First-principles data

formula	symmetry	system	method	remark	result	experiment
titanium zinc nitride Ti3ZnN	Cmcm, no. 63	Cu(Zn) center, 25% Cu substitution	PBEsol	-	N(E) within ~0.4 eV of E_F 0.725 states/eV per atom	-
Ca3Cu3Zn8	C2/m	Mg substituting for Zn (5-fold site), 1 in 16	BEEF-vdW	doubtful: it includes the strain energy of another functional's geometry	substitution energy E_sub 0.32 eV	-
rubidium beryllium chloride RbBeCl3	C2/m, no. 12	Br(Cl) center (4-fold site), 1 out of 18	HSE06	-	a-axis lattice constant 11.45 Å; length of lattice vector b 8.909 Å; lattice constant c 5.498 Å; ⟨d_NN⟩ at the dopant site 2.159 Å; volume change per atom 1.350 %	-
Ga5P2AsSb2	Imm2	(010) surface, 8.1 Å film	SG4	-	electron affinity 3.99 eV	-
W5Ag3	Immm	(100) surface, 8.3 Å film	r²SCAN+SOC	-	electron work function 4.09 eV	-
Ba2NiTe4O10Cl2	P-1	N substituting for O (site 5 of 5), 1 in 20	HSE06	doubtful: the cell isn't fully relaxed	computed width of the largest electronic gap close to E_F 2.019 eV; computed E_LUMO − E_HOMO 2.019 eV; net spin magnetic moment per cell 3 μB; largest atomic spin magnetic moment 1.719 μB	-
silver cadmium tin telluride Ag2CdSnTe4	I-42m, no. 121	Sb(Te) center, 1 out of 16	HSE06	doubtful: it includes the strain energy of another functional's geometry	substitution energy E_sub 1.30 eV	-
Ba2IrCu intermetallic	R3m, no. 160	V(Cu)⁰ center, 28-atom supercell, referenced to the pure elements	r²SCAN	-	formation energy 0.83 eV	-
monoclinic gallium sesquisulfide	Cc, no. 9	-	HSE06	-	median optical excitation energy 7.409 eV	-
Sc4SiPS2	I-4m2	(100) surface, 7.9 Å film	r²SCAN	-	mean NN distance 2.589 Å; distance between the top and bottom atomic planes of the slab 5.603 Å; min. internuclear distance 2.512 Å	-
BaCaPb	Pnma	(001) surface, 9.6 Å film	PBEsol	-	ionization energy 2.44 eV	-
strontium calcium bismuth sulfide Sr2Ca2Bi2S	Fmmm, no. 69	-	PBEsol	-	m_h* (harmonic average over directions) 0.193 m0	-
TaVMoRu intermetallic	P4mm, no. 99	Re(Mo) center, 1 out of 8	rev-vdW-DF2	-	N(E) within ~0.4 eV of E_F 0.639 states/eV per atom	-
Ca2Cu3InGa4 intermetallic	P-4m2, no. 115	Ga(Ca)⁰ center, 30-atom supercell, referenced to the pure elements	PBEsol	-	formation energy 1.87 eV	-
BaPt2Zn2 intermetallic	I4/mmm, no. 139	La(Ba) center, 1 out of 5	PBEsol	-	N(E) within ~0.4 eV of E_F 0.402 states/eV per atom	-
Pt3Au intermetallic	P4/mmm, no. 123	(110) face, 3.9 Å slab	vdW-DF3-opt1	-	electron work function 5.93 eV	-
La2CuZn4Al3	P-4m2	neutral Al-on-La antisite, 30-atom cell	r²SCAN+SOC	-	N(E) within ~0.4 eV of E_F 0.404 states/eV per atom	-
MoWVSnS8	Cm, no. 8	-	MACE-MPA-0 (machine-learned potential)	doubtful: it includes the strain energy of another functional's geometry	mixing energy relative to W2VSnS8 and Mo2VSnS8 in the Imm2 structure 1.099 meV per atom	-
SrSnF6	Fm-3m	Ga substituting for Sn, 1 in 4	PBEsol	-	net spin magnetic moment per cell 1 μB; largest atomic spin magnetic moment 0.157 μB	-
radium iridium nickel oxide Ra2IrNiO6	Fm-3m, no. 225	Cu(Ni) center, 1 out of 4	PBEsol	doubtful: the moment doesn't fit the electron count, so bands are partly filled on this k-mesh	N(E) within ~0.4 eV of E_F 0.530 states/eV per atom; electron spin polarization in an energy window around E_F 4.49 %; net spin magnetic moment per cell 17.33 μB; largest atomic spin magnetic moment 1.608 μB	-
TiAu2Cu intermetallic	P4/mmm, no. 123	Pt(Au) center, 1 out of 16	r²SCAN	doubtful: the cells may differ in a second way, such as a distortion that only some of them made, so their differences needn't come from the stated change	substitution energy E_sub -0.72 eV	-
L21 UNi2In	-	-	r²SCAN	-	computed E_g 0.00 eV	band gap = 0 eV (MnCu2Al type, a metal, no gap)
Fe4PdPtNi10 intermetallic	P2/m, no. 10	-	MACE-MPA-0 (machine-learned potential)	-	V/N 11.8 Å3/atom	-
ScSbSe2Te	-	neutral Se vacancy (next to 2 Sb and 1 Sc) in a sheet, 30-atom cell, from the pure elements	LDA	doubtful: it includes the strain energy of another functional's geometry	formation energy 2.17 eV	-
PdAu2In6	Immm	(001) surface, 20.6 Å film	r²SCAN	-	electron work function 4.38 eV	-
L21 ScPt2In	-	(110) face, 6.9 Å slab	PBEsol	-	surface formation energy 1.25 J/m2	-
magnesium vanadium oxide MgVO3	Cmcm, no. 63	Mo(V) center, 1 out of 6	r²SCAN	-	net spin magnetic moment per cell 5 μB; largest atomic spin magnetic moment 0.807 μB	-
wurtz-stannite Ag2CdGeS4	-	Sn(Ge) center, 1 out of 4	MACE-MPA-0+D3(BJ) (machine-learned potential)	-	substitution energy E_sub 0.02 eV	-
hafnium germanate	P-421m, no. 113	(100) face, 6.9 Å slab	r²SCAN	-	surface formation energy 1.22 J/m2	-
NbPt6Ga intermetallic	P4/mmm, no. 123	-	r²SCAN	-	N(E) within ~0.4 eV of E_F 0.403 states/eV per atom	-
magnesium cadmium zinc selenide MgCdZn6Se8	P-4m2, no. 115	V(Se)⁰ center (next to 1 Cd and 3 Zn), 32-atom supercell, referenced to the pure elements	vdW-DF2	doubtful: it includes the strain energy of another functional's geometry	formation energy 2.33 eV	-
lead tin telluride Pb5SnTe6	P2/m, no. 10	Se(Te) center (site 2 of 4), 1 out of 12	r²SCAN	-	substitution energy E_sub -0.23 eV	-